CsCl-type TiRu, silver incorporated on the titanium sublattice, 1-in-16 replacement by rev-vdW-DF2 (remark: doubtful: it includes the strain energy of another functional's geometry) -> substitution energy 2.79 eV
RbTlI2 in R3m, mercury incorporated on the thallium sublattice, 1-in-7 replacement by DFT (PBEsol) -> substitution energy 1.56 eV
Hf5Ge3 in P63/mcm, scandium incorporated on the hafnium sublattice (8-fold site), 1-in-20 replacement by DFT (PBEsol) -> substitution energy -0.15 eV
Ru4GeSi3 in P4/mmm, gallium incorporated on the germanium sublattice, 1-in-4 replacement by r²SCAN+SOC (remark: doubtful) -> substitution energy -0.62 eV